Simulation summary

Task: estimate the LDA result for Mo1 V4(0001) surface (R3̄m, rhombohedral) (film thickness 8.7 Å) (remark: doubtful: it includes the strain energy of another functional's geometry).
Answer: surface energy γ 3.22 J m-2

Task: estimate the rev-vdW-DF2 result for Ag1 Hf1 Zr1(110) surface (I4mm, tetragonal) (film thickness 9.0 Å) (remark: doubtful: it includes the strain energy of another functional's geometry).
Answer: surface energy γ 2.00 J m-2

Q: What does LDA give for Na1 S2 Sc1(112̄0) surface (R3̄m, rhombohedral) (film thickness 7.4 Å) (remark: doubtful: it includes the strain energy of another functional's geometry)?
A: The surface energy γ is 0.88 J m-2.

Task: estimate the r2SCAN+SOC result for As1 B2 Nb4 Sn1(112̄0) surface (P6̄m2, hexagonal) (film thickness 6.6 Å) (remark: doubtful: it includes the strain energy of another functional's geometry).
Answer: surface energy γ 2.55 J m-2

Task: estimate the PET-MAD-S 1.6 (machine-learned potential) result for the (100) surface of Ga3NPSb (Imm2) (3.7 Å film).
Answer: surface energy γ 0.41 J m-2

Q: What does r2SCAN+rVV10 give for the (11-20) surface of RbCoBiCl6 (P312) (10.0 Å film) (remark: doubtful: it includes the strain energy of another functional's geometry)?
A: The surface energy γ is 0.25 J m-2.

Q: What does PBEsol give for Ga1 Pd1(001) surface (P2₁3, cubic) (film thickness 14.6 Å)?
A: The surface energy γ is 1.30 J m-2.

Task: estimate the HSE06 result for Ge2 Si2 Ta1 W1(110) surface (P4/mmm, tetragonal) (film thickness 6.9 Å) (remark: doubtful: it includes the strain energy of another functional's geometry).
Answer: surface energy γ 2.26 J m-2

Q: What does PET-OMat-S (machine-learned potential) give for Co1 Ni1 P4 W2(101̄0) surface (P3̄m1, trigonal) (film thickness 8.6 Å)?
A: The surface energy γ is 1.64 J m-2.

Q: What does PBEsol give for As1 In3 P2(100) surface (Pmn2₁, orthorhombic) (film thickness 4.2 Å)?
A: The surface energy γ is 0.52 J m-2.

Q: What does r²SCAN give for the (100) surface of TiNi4Cu3 (I4/mmm) (9.1 Å film)?
A: The surface energy γ is 2.19 J m-2.

Q: What does r²SCAN give for N3 Rh1 Sr3(0001) surface (P6₃/m, hexagonal) (film thickness 13.1 Å)?
A: The surface energy γ is 0.76 J m-2.

Task: estimate the PET-OMAD-S (machine-learned potential) result for Ge1 In1 N2 Ti4(112̄0) surface (P6̄m2, hexagonal) (film thickness 7.6 Å).
Answer: surface energy γ 2.05 J m-2

Task: estimate the HISS result for As2 Hf1 Ni2(112̄0) surface (P3̄m1, trigonal) (film thickness 3.9 Å) (remark: doubtful: it includes the strain energy of another functional's geometry).
Answer: surface energy γ 1.18 J m-2

Q: What does HSE06 give for the (010) surface of Ga2AsSb (Pmn21) (16.7 Å film)?
A: The surface energy γ is 0.52 J m-2.

Task: estimate the PET-OMAD-S (machine-learned potential) result for Ir1 Ti3(110) surface (Fm3̄m, cubic) (film thickness 8.8 Å).
Answer: surface energy γ 2.01 J m-2